According to HSE06-D3(BJ) on r²SCAN+rVV10 geometries, a bilayer of α-In2Se3-type In2S3 (fourfold side down) on α-In2Se3-type In2S3 (fourfold side up) midway between AcBbA BcCaB and AcBbA CaAbC stacking (8 GPa pressure applied perpendicular to the layers, first letter is the lowest site, anion sites in capitals) (remark: not checked against measurements; a layer's own planes slip at some shifts, so it may keep its form only by symmetry; sensitive to the layer spacing, which this method didn't relax) has an energy (enthalpy) relative to AcBbA BcCaB stacking of 104.26 meV per unit cell.